First-principles data

monoclinic CuFe₂GeC₂O₄F₁₂ [C2/c, #15] | r2SCAN+rVV10 | G: 26 GPa | Young's modulus (Y): 68 GPa